First-principles data

Within r²SCAN+rVV10, the band of the bend of OH bonded to Hf (one mode per cell) at the reacting site after the step Hf-O-H* + ZnEt2 → Hf-O-ZnEt* + C2H6 (earlier: HfCl4 binds at O-H and loses Cl as HCl, then H2O replaces the grafted group's Cl with OH, releasing HCl (three times)) on α-cristobalite SiO2(101) with 4.9 single silanols per nm² (1.6 nm² cell) (remark: not checked against measurements; the product may have lower forms; less sure, as it couples to atoms that were held) is found to have an infrared intensity (per cell, field normal to the surface) of 20 km/mol.